Calculated properties

MACE-MPA-0 (machine-learned potential) run on CoNi in C2/m, monoclinic, (001) facet, 15.1 Å film finished: surface energy = 2.3 J/m²
DFT (LDA) run on SnGe3O8 in P2/m, Se substituting for O (site 3 of 4), 1 in 32 (remark: doubtful: it includes the strain energy of another functional's geometry) finished: substitution energy = 6.2 eV
HSE06+D3(BJ) run on GaSnTe in C2/m finished: volume = 31 Å³ per atom
DFT-PBEsol run on LaAu2AgAl2 in P-3m1, neutral Au-on-Al antisite, 24-atom cell (remark: doubtful: it relaxed to a cell whose proportions differ from the given one's by over 8%) finished: density of states within about 0.4 eV of the Fermi level = 0.489 states/eV per atom
DFT-r2SCAN run on TaNi9Si2 in P4/mmm, tetragonal finished: lattice constant a = 3.541 Å, lattice constant c = 10.48 Å
DFT (LDA) run on GaAl5As5Sb in P3m1, trigonal, Al_Ga^{×}, 48-atom cell, from the pure elements (remark: doubtful: it includes the strain energy of another functional's geometry) finished: defect formation energy = -0.3 eV
DFT-r2SCAN run on Sc3Zn4Si2 in P-62m, hexagonal, (10-10) facet, 5.6 Å film finished: density of states within about 0.2 eV of the Fermi level = 0.446 states/eV per atom
DFT-PBEsol run on Zn3Se2Te in P3m1, trigonal, H_i^{×}, 48-atom cell finished: computed gap between filled and empty levels = 0.000 eV